DFT results

We ran DFT-HSE06 on Tm2LaTl3Se6 in C2/m, #12 (remark: 4f levels left out) and found that its computed band gap is 1.80 eV.
We ran DFT-r2SCAN on Zn6Pr2Ge3 in P-62m, #189 and found that its electrons per atom (filled shells, Ge 4p) is 3.7 and its band centre from the Fermi level (filled shells, Ge 4p) is -3.34 eV.
We ran r2SCAN shifted to the HSE06 gap on V3SbP6O24 in P1, #1 and found that its refractive index at 589 nm (at 41° from b) is 0.50, its refractive index at 589 nm (at 40° from c) is 0.90 and its refractive index at 589 nm (at 10° from a) is 2.37.
When RuMn5Ti6 in Immm, #71 is calculated with DFT-r2SCAN, the states at the Fermi level per eV per atom of its element (Ti 3d) is 0.54, the states at the Fermi level per eV per atom of its element (Mn 3d) is 0.89 and the states at the Fermi level per eV per atom of its element (Ru 4d) is 0.21.
When Tl2NiPtO6 in C2/m is calculated with r2SCAN+U, the nearest neighbours (Pt–O) is 1.99 Å, the nearest neighbours (Ni–O) is 2.02 Å and the nearest neighbours (Tl–O) is 2.14 Å.
We ran DFT-HSE06 on Hg2OI in C2/c, #15 and found that its computed least direct gap is 1.79 eV, its computed band gap with spin-orbit coupling is 1.52 eV and its computed least direct gap with spin-orbit coupling is 1.74 eV.
We ran DFT-r2SCAN on SnGaY in P3m1, #156 and found that its unscreened plasma energy of free electrons is 1.55 eV, its lowest plasmon is 13.90 eV, its sunlight absorbed by an opaque piece is 46 %, its daylight through a 10 nm film is 22 %, its width of hyperbolic range is 0.00 eV and its mean interband ε2 from 800 to 2500 nm is 33.
When RbHSeO4 in P1 is calculated with DFT-r2SCAN, the elastic constant (C44) is 5.7 GPa, the elastic constant (C55) is 17.5 GPa, the elastic constant (C66) is 6.5 GPa, the elastic constant (C14) is -0.1 GPa, the elastic constant (C15) is -2.1 GPa and the elastic constant (C16) is -0.6 GPa.